Simulation summary

crystal	symmetry	case	theory	density of states within about 0.4 eV of the Fermi energy [states/eV per atom]
rhombohedral SrAg4PSb	R3m, No. 160	neutral Sb vacancy (V_Sb), supercell of 28 atoms	PBEsol	0.206
trigonal GeSiCSn	P3m1, No. 156	-	PBEsol	0.093